First-principles data

According to DFT-r2SCAN, substitutional In neighboring a Fe interstitial (In<sub>Si</sub>–Fe<sub>i</sub>) in Si has a charge-state transition level (+/0) referenced to the VBM of -0.06 eV.
At the DFT-HSE06 level, a Hg-on-Mg antisite defect (Hg<sub>Mg</sub>) in HgMgO<sub>2</sub> (space group R-3m) shows a charge-state transition level (2+/+) referenced to the VBM of 0.15 eV, a charge-state transition level (2+/+) under the CBM of 3.07 eV, a charge-state transition level (+/0) referenced to the VBM of 0.76 eV and a charge-state transition level (+/0) under the CBM of 2.45 eV.
At the r2SCAN+rVV10 with HSE06 band edges level, a native Rb interstitial (Rb<sub>i</sub>) in DyRbS<sub>2</sub> (space group R-3m) (remark: 4f levels left out) shows a charge-state transition level (+/0) referenced to the VBM of 3.13 eV and a charge-state transition level (+/0) under the CBM of 0.06 eV.
According to DFT-r2SCAN, Ni<sub>2</sub>S<sub>6</sub>Ta<sub>9</sub>(11-20) surface (space group P-62m) (terminated by a half-occupied layer of S over Ta (out of Ta<sub>2</sub>S), S, a half-occupied layer of S and 2 Ta) has a work function of 4.30 eV.